First-principles data

TiSi/InGaAs2 (110) by r²SCAN -> energy per unit interface area 0.70 J/m²